monoclinic CaY4Se7 in Cm, No. 8 by GGA-PBEsol (remark: doubtful) -> mean electronic dielectric constant ε_∞ 8.223, mean long-wavelength refractive index 2.868
Sr2SnO3Se in Ama2 by r²SCAN+rVV10 -> calculated E_g 2.50 eV
monoclinic Cu2AlGaSe2Te2 in C2, No. 5 by SCAN+rVV10 -> enthalpy of formation -0.43 eV/atom
monoclinic GeSn2Se6 in C2/m, No. 12 by r²SCAN+D3(BJ) (remark: without LO-TO splitting) -> ω_max(Γ) 267 1/cm
rhombohedral Hf2GaC in R-3m, No. 166 by r²SCAN -> ab-plane ρ × λ 13.05 10⁻¹⁶ Ω m², out-of-plane (c-axis) ρλ product 40.46 10⁻¹⁶ Ω m²
hexagonal LiMgSb in P63mc, No. 186 by GGA-PBEsol -> total (electronic + ionic) dielectric constant 18.3
monoclinic Sr2MgTeO6 in C2/m, No. 12 by GGA-PBEsol -> volume 12.4 Å^3/atom
trigonal InSiTe3 in P-31m, No. 162, under uniaxial strain of -2.4% in the [1-100] direction by HSE06+D3 -> strain averaged over the two transverse directions 0.541 %
orthorhombic nickel diphosphide (NiP2) in Pnnm, No. 58 by GGA-PBEsol -> K_0 159 GPa
tetragonal RbKMg2As2 in P4mm, No. 99, at the lattice parameters of RbKMg2P2 by HSE -> calculated E_g 2.15 eV
rhombohedral CaBi2ZrO6 in R3, No. 146, at 1.5 GPa by LDA -> volume 14.3 Å^3/atom
tetragonal ZrGaAl2 in I4/mmm, No. 139, at 5 GPa by vdW-DF3-opt1 -> DOS near E_F (about ±0.2 eV) 0.302 states/eV per atom, average Fermi velocity 6.751 10⁵ m/s
Mo3AlCN in P-3m1 by r²SCAN -> calculated E_g 0.00 eV
rhombohedral GeSb2SeTe3 in R3m, No. 160 by vdW-DF2 -> enthalpy of formation -0.14 eV/atom
rhombohedral Mg4SeTe3 in R3m, No. 160 by r²SCAN (remark: doubtful) -> average lattice thermal conductivity at 300 K 10.72 W/m-K, isotropic average of the lattice thermal conductivity tensor at 300 K in the absence of isotopic disorder 11.26 W/m-K
Sn3Ge3C2 in R3m by GGA-PBEsol -> calculated E_g 0.00 eV
CoPdSi in F-43m by r²SCAN -> intrinsic resistivity at 300 K 5.4 μΩ cm
monoclinic CsRb2KAu2Bi2 in Pm, No. 6 by GGA-PBEsol -> K_0 14 GPa
zinc telluride (ZnTe), -0.5% equibiaxial strain in (001) by r²SCAN -> mass density 5.635 g/cm³, mean distance to the closest neighbouring atom 2.643 angstrom, d_min(Zn–first shell) 2.643 angstrom, maximum distance from Zn to its first-shell neighbors 2.643 angstrom, strain perpendicular to the (001) plane 0.540 %; vs measured: unstrained ZnTe (F-43m): density 5.51 g/cm³ (300 K)
trigonal In2Ga2Sb3As in P3m1, No. 156 by GGA-PBEsol -> DOS near E_F (about ±0.2 eV) 0.082 states/eV per atom, arithmetic mean of the Voigt and Reuss shear moduli 23.71 GPa, Hill-averaged Young's modulus 61.06 GPa, elastic constant C11 78.68 GPa, elastic constant C12 34.59 GPa, elastic constant C13 25.66 GPa
tetragonal NbNi6Ga in P4/mmm, No. 123 by LDA (remark: doubtful: it includes the strain energy of another functional's geometry) -> enthalpy of formation -0.36 eV/atom
GeSi11C2 in R3m, -2.4% uniaxial strain along [0001] by GGA-PBEsol (remark: without LO-TO splitting) -> ω_max(Γ) 741 1/cm
orthorhombic Ag3NbO4 in Imm2, No. 44 by r²SCAN (remark: doubtful: it relaxed to a cell whose proportions differ from the given one's by over 8%) -> lowest zone-center optical phonon frequency (negative if imaginary) -137.7 1/cm
tetragonal Li2BaTiO4 in I-42m, No. 121 by rigid-ion Morse (force field) -> K_0 73 GPa